Simulation summary

[GGA-PBEsol] Cs2MnHgF6 in Fm-3m: volume = 20 Å^3/atom
[GGA-PBEsol] zirconium titanium silicide (ZrTiSi2) in Pmc21: ΔE_f = -0.9 eV per atom
[GGA-PBEsol] SnZnMgGeO6 in R3: C33 = 242.9 GPa, C44 = 57.58 GPa, maximum phonon frequency at Γ (simulation cell) = 644.2 cm-1, mixing enthalpy with respect to R3 MgZnGe2O6 and R3 MgZnSn2O6 = 13.81 meV per atom, ν_VRH = 0.302, polycrystalline P-wave velocity = 6.714 km s⁻¹
[GGA-PBE] palladium nickel silicide (PdNiSi2) in Pmc21, (010)-oriented surface, 5.8 Å slab: D(E) averaged from about 0.2 eV below to about 0.2 eV above E_F = 0.542 states/eV per atom
[PBE+D3(BJ)] Sb2STe2 in C2/m, 2D form, 1L: E_vac − E_CBM = 4.2 eV
[r2SCAN+D3(BJ)] ZrSSe in C2/m, 2D form, 1L: mean nearest-neighbor separation = 2.607 Å, vertical distance between the top and bottom atoms = 3.213 Å, unit-cell edge length a = 3.736 Å, b = 6.463 Å
[PBE+D3(BJ)] wurtzite lithium chloride, (10-10)-oriented surface, 3.4 Å slab: computed E_g = 6.1 eV [measured: bulk LiCl (rock salt, Fm-3m): band gap 9.4 eV (mostly low-temperature values)]
[AM05] vanadium niobium oxide (VNbO4) in I41md: D(E) averaged from about 0.4 eV below to about 0.4 eV above E_F = 0.428 states/eV per atom, spin polarization around the Fermi energy = 90.77 %, largest atomic spin magnetic moment = 1.684 μ_B
[MACE-MPA-0+D3(BJ) (machine-learned potential)] antimony(III) selenide (Sb2Se3) in Pnma, neutral Sb vacancy (5-fold site), supercell size: 40 atoms, chemical potential limit: Sb-rich: defect formation energy = 1.8 eV
[GFN1-xTB (tight binding)] GeSi4C5 in I-4m2: computed largest energy gap near the Fermi level = 2.026 eV, computed energy separation between the highest filled and lowest empty states = 2.026 eV
[MACE-MPA-0+D3(BJ) (machine-learned potential)] rubidium lithium iron fluoride (Rb2LiFeF6) in P-3m1 (remark: without LO-TO splitting): highest phonon wavenumber at q = 0 (without LO–TO splitting) = 563 cm-1
[r²SCAN] rubidium copper bromide (RbCuBr3) in Pbcn (remark: not the ground state): largest atomic spin magnetic moment = 0.500 μ_B